Computed values

Task: estimate the GGA-PBEsol result for a (101)-oriented film of La-Pd-Ga compound La2PdGa10 (thickness: approx. 13 Å, indexing: ordered cell, substitution: In for outermost Ga).
Answer: ⟨dNN⟩ 2.638 Å, thickness between the outermost atoms 13.08 Å and distance from a substituent to the closest unsubstituted atom of the slab 2.627 Å

Task: estimate the GGA-PBEsol result for an In substitutional on Hf (site 1 of 3) in hafnium tin oxide (Hf3SnO8) in P2 (1 of 6 replaced).
Answer: M_tot per cell 1 Bohr magnetons and maximum spin magnetic moment on a single atom 0.114 Bohr magnetons